Computed values

- Cl3 S3 Ti1 Zr2 (No. 2): r²SCAN+rVV10 (remark: only rough, in a semimetal) Ep,mid/Ep,max of the three principal plasma energies 0.42
- C13 Si3 (No. 3): r²SCAN+rVV10 Ep,mid/Ep,max of the three principal plasma energies 0.65, solar absorption efficiency of a flat surface 72 %, visible light transmission (VLT) at 10 nm film thickness 60 %, plasmonic figure of merit −ε′/ε″ at 1064 nm 0.00, reflectance R at λ = 1064 nm 23 %, absolute reflectance anisotropy between polarizations at 1064 nm 26 points
- Hg2 In4 Mn1 Sn2 (No. 12): r2SCAN meta-GGA Ep,mid/Ep,max of the three principal plasma energies 0.85, solar absorption efficiency of a flat surface 24 %, visible light transmission (VLT) at 10 nm film thickness 17 %, plasmonic figure of merit −ε′/ε″ at 633 nm 0.92, reflectance R at λ = 633 nm 76 %, absolute reflectance anisotropy between polarizations at 633 nm 13 points
- In6 Ni1 Pt2 (No. 139): r2SCAN meta-GGA Ep,mid/Ep,max of the three principal plasma energies 1, solar absorption efficiency of a flat surface 27 %, visible light transmission (VLT) at 10 nm film thickness 38 %, plasmonic figure of merit −ε′/ε″ at 633 nm 0.79, reflectance R at λ = 633 nm 63 %, absolute reflectance anisotropy between polarizations at 633 nm 1 points